PET-MAD-S 1.6 (machine-learned potential) run on Hf4Ge3Sn [R3m] (remark: doubtful: it relaxed to a cell whose proportions differ from the given one's by over 8%) finished: G_VRH = 38.68 GPa, Hill Young's modulus EH = 103.9 GPa, elastic tensor component C11 = 134.3 GPa, elastic tensor component C12 = 87.80 GPa, elastic tensor component C13 = 100.7 GPa, elastic tensor component C33 = 150.4 GPa
GGA-PBEsol run on SrGeS3 [R3m], on the lattice of SrSnS3 finished: mean nearest-neighbor separation = 2.736 angstrom, mean Ge-site bond distance (CN = 6) = 2.682 angstrom